Simulation summary

LiRhS2 (P-3m1) by LDA -> CBM effective mass 0.59 m₀
monoclinic Cd₂Hg₂ZnSe₂S₃ (#8) by r²SCAN -> CBM effective mass 0.08 m₀
monoclinic HgAlGaSe₂ (#12) by r²SCAN (remark: doubtful) -> CBM effective mass 0.32 m₀
Ca6SeTe2S3 (C2) by r²SCAN (remark: doubtful) -> CBM effective mass 0.41 m₀